| Crystal | Symmetry | System | Theory | Remark | Substitution energy [eV] |
|---|---|---|---|---|---|
| 2H-MoTe2 | P63/mmc | Li substituting for Mo, 1 in 8 | r²SCAN+rVV10 | - | 1.80 |
| Cd7Se3Te4 | R3m | S substituting for Te (site 1 of 4), substitution level 1/12 | r²SCAN+D4 | - | -0.61 |
| Zn3S2Se | P63mc | Ga substituting for Zn (next to 3 S and 1 Se), substitution level 1/24 | PBEsol | doubtful | 1.35 |
| V2Mo2Ge3Si5 | Amm2 | Fe substituting for vanadium (next to 3 Ge and 7 Si), substitution level 1/6 | r2SCAN | - | 1.50 |